Calculated properties

NH3 adsorbed on Rh(211) precovered with 1.7 (EtCp) per nm² (1.78 nm² cell) was studied in rev-vdW-DF2, where its shortest bond from adsorbate N to surface Rh equals 2.15 Å and its longest N-H bond length within the adsorbate equals 1.03 Å.